We ran rev-vdW-DF2 on Ti(cyclo[CCHCHCHCHCH])(C6H6) adsorbed on Al-terminated Al3Ti(110) and found that its d_min(Ti–Al), adsorbate Ti to surface Al is 2.81 Å, its d_min(Ti_ads-Ti_surf) is 2.87 Å, its d_min(C–Al), adsorbate C to surface Al is 2.07 Å, its maximum Ti–C bond distance in the adsorbate is 2.43 Å and its maximum C-C bond length within the adsorbate is 1.44 Å.
We ran rev-vdW-DF2 on Ti(cyclo[CCHCHCHCHCH])(C6H6) adsorbed on Al-terminated γ-TiAl(110) and found that its d_min(Ti–Al), adsorbate Ti to surface Al is 2.79 Å, its d_min(Ti_ads-Ti_surf) is 2.85 Å, its d_min(C–Al), adsorbate C to surface Al is 2.07 Å, its maximum Ti–C bond distance in the adsorbate is 2.48 Å and its maximum C-C bond length within the adsorbate is 1.45 Å.